DFT results

Compound  Space group  Case  Theory  Remark  Result
beta-Si$_3$N$_4$  -  interstitial Rh, M$_{tot}$ = 2 μ_B at q = +1, M$_{tot}$ = 1 μ_B at q = 0  HSE06 + one-dimensional multiphonon theory  from an extrapolated curve; other routes probably dominate; such values missed their lab check badly, and real capture can be far faster  electron trapping cross-section at room temperature, direct multiphonon mechanism, trap charge +1 before capture 2.4e-24 cm²; electron trapping cross-section at 150 K, direct multiphonon mechanism, trap charge +1 before capture 2.1e-24 cm²; electron trapping cross-section at 450 K, direct multiphonon mechanism, trap charge +1 before capture 5.6e-24 cm²; direct multiphonon electron capture coefficient at room temperature for the defect in charge state +1 3.3e-17 cm³/s; activation energy of the electron capture cross-section near 300 K, charge state +1 0.03 eV
baddeleyite-type HfO$_2$  -  Pd-on-Hf substitution, M$_{tot}$ = 2 μ_B at q = +2, M$_{tot}$ = 1 μ_B at q = +1  HSE06 + one-dimensional multiphonon theory  the host also self-traps holes; such values missed their lab check badly, and real capture can be far faster  direct multiphonon hole capture cross-section at room temperature, charge state +1 1.7e-19 cm²; direct multiphonon hole capture cross-section at 150 K, charge state +1 2.5e-21 cm²; direct multiphonon hole capture cross-section at 450 K, charge state +1 1.2e-18 cm²; direct multiphonon hole capture coefficient at room temperature for the defect in charge state +1 1.1e-12 cm³/s; apparent activation energy E$_σ$ for hole capture at charge +1, from the cross-section near 300 K 0.14 eV
4H-SiC  P6$_3$mc, hexagonal  interstitial O, spin state with total moment 1 μB for defect charge +1 and 0 μB for defect charge 0, metastable form of the defect at charge 0  r2SCAN + one-dimensional multiphonon theory with HSE06 coupling  the carrier changes its orbital on the way; from an extrapolated curve; such values missed their lab check badly, and real capture can be far faster  direct multiphonon hole capture cross-section at room temperature, charge state 0 1.2e-19 cm²
GaN  -  Cd-on-Ga substitution, M$_{tot}$ = 1 μ_B at q = 0, M$_{tot}$ = 0 μ_B at q = -1  r2SCAN + one-dimensional multiphonon theory with HSE06 coupling  from an extrapolated curve; near or past the s-wave limit, so it only shows fast capture; such values missed their lab check badly, and real capture can be far faster  direct multiphonon hole capture cross-section at room temperature, charge state -1 3.2e-13 cm²
quartz (SiO$_2$)  P3$_2$21, trigonal  C-on-O substitution, spin state with total moment 1 μB for defect charge +1 and 2 μB for defect charge 0, metastable form of the defect at charge +1  r2SCAN + one-dimensional multiphonon theory with HSE06 coupling  one charge is never the lowest (negative U); from an extrapolated curve; such values missed their lab check badly, and real capture can be far faster  direct multiphonon hole capture cross-section at room temperature, charge state 0 1.8e-16 cm²
monoclinic ZrO2  P21/c  Os on Zr's site, net spin 2 μB at charge 0 and 1 μB at charge -1  DD-r2SCAN + one-dimensional multiphonon theory with HSE06 coupling  depends on where the coupling is taken; such values missed their lab check badly, and real capture can be far faster  electron trapping cross-section at room temperature, direct multiphonon mechanism, trap charge 0 before capture 1e-17 cm²
diamond cubic Si  Fd-3m  interstitial H next to interstitial O, net spin 0 μB at charge +1 and 1 μB at charge 0  HISS + one-dimensional multiphonon theory with HSE06 coupling  one charge is never the lowest (negative U); from an extrapolated curve; other routes probably dominate; near or past the s-wave limit, so it only shows fast capture; such values missed their lab check badly, and real capture can be far faster  electron trapping cross-section at room temperature, direct multiphonon mechanism, trap charge +1 before capture 1.4e-13 cm²
zircon-type HfSiO$_4$  -  O vacancy, M$_{tot}$ = 1 μ_B at q = -1, M$_{tot}$ = 0 μ_B at q = -2  HSE06 + one-dimensional multiphonon theory  one charge is never the lowest (negative U); the spin is unsure; a lower electronic state was found; the repulsion is overstated; such values missed their lab check badly, and real capture can be far faster  electron trapping cross-section at room temperature, direct multiphonon mechanism, trap charge -1 before capture 8.7e-19 cm²; electron trapping cross-section at 150 K, direct multiphonon mechanism, trap charge -1 before capture 5.9e-20 cm²; electron trapping cross-section at 450 K, direct multiphonon mechanism, trap charge -1 before capture 2.8e-18 cm²; direct multiphonon electron capture coefficient at room temperature for the defect in charge state -1 4.1e-12 cm³/s; activation energy of the electron capture cross-section near 300 K, charge state -1 0.08 eV
α-Al$_2$O$_3$  -  Br-on-O substitution, spin state with total moment 1 μB for defect charge +2 and 0 μB for defect charge +1, metastable form of the defect at charge +1  DD-r2SCAN + one-dimensional multiphonon theory with HSE06 coupling  one charge is never the lowest (negative U); from an extrapolated curve; other routes probably dominate; such values missed their lab check badly, and real capture can be far faster  direct multiphonon hole capture cross-section at room temperature, charge state +1 4.7e-22 cm²
GaP  -  Tc-on-Ga substitution, M$_{tot}$ = 1 μ_B at q = +1, M$_{tot}$ = 0 μ_B at q = 0  HSE06 + one-dimensional multiphonon theory  other routes probably dominate; such values missed their lab check badly, and real capture can be far faster  direct multiphonon hole capture cross-section at room temperature, charge state 0 2.5e-18 cm²; direct multiphonon hole capture cross-section at 150 K, charge state 0 1.9e-18 cm²; direct multiphonon hole capture cross-section at 450 K, charge state 0 3e-18 cm²; direct multiphonon hole capture coefficient at room temperature for the defect in charge state 0 3.6e-11 cm³/s; apparent activation energy E$_σ$ for hole capture at charge 0, from the cross-section near 300 K 0.01 eV
AlN  -  Be–vacancy defect pair (Be$_\text{Al}$–V$_\text{Al}$), M$_{tot}$ = 0 μ_B at q = 0, M$_{tot}$ = 1 μ_B at q = -1  r2SCAN + one-dimensional multiphonon theory with HSE06 coupling  the spin is unsure; may be a broken-symmetry spin state; other routes probably dominate; such values missed their lab check badly, and real capture can be far faster  direct multiphonon hole capture cross-section at room temperature, charge state -1 9.8e-15 cm²
monoclinic ZnGaInO$_4$  P2/m, monoclinic  Zn vacancy, ordered-cation model, N↑ − N↓ equivalent to 1 μB at q = -1 and 0 μB at q = -2  r2SCAN + one-dimensional multiphonon theory with HSE06 coupling  one charge is never the lowest (negative U); from an extrapolated curve; near or past the s-wave limit, so it only shows fast capture; such values missed their lab check badly, and real capture can be far faster  direct multiphonon hole capture cross-section at room temperature, charge state -2 2.3e-13 cm²
A-La$_2$O$_3$  -  Mn-on-La substitution, M$_{tot}$ = 4 μ_B at q = 0, M$_{tot}$ = 5 μ_B at q = -1  DD-r2SCAN + one-dimensional multiphonon theory with HSE06 coupling  the carrier changes its orbital on the way; one vibration describes it poorly; such values missed their lab check badly, and real capture can be far faster  electron trapping cross-section at room temperature, direct multiphonon mechanism, trap charge 0 before capture 9.1e-18 cm²
β-Ga$_2$O$_3$  C2/m, monoclinic  Hg-on-Ga substitution, Ga site with 6 O ligands, mean bond length 2.00 Å, net spin moment 1 μB when the charge is 0 and 0 μB when it is -1  HISS + one-dimensional multiphonon theory with HSE06 coupling  depends on where the coupling is taken; such values missed their lab check badly, and real capture can be far faster  electron trapping cross-section at room temperature, direct multiphonon mechanism, trap charge 0 before capture 7.9e-24 cm²
cubic In$_2$O$_3$  -  S-on-O substitution, M$_{tot}$ = 1 μ_B at q = +1, M$_{tot}$ = 0 μ_B at q = 0  DD-r2SCAN + one-dimensional multiphonon theory with HSE06 coupling  one charge is never the lowest (negative U); the host also self-traps holes; from an extrapolated curve; such values missed their lab check badly, and real capture can be far faster  direct multiphonon hole capture cross-section at room temperature, charge state 0 1.2e-16 cm²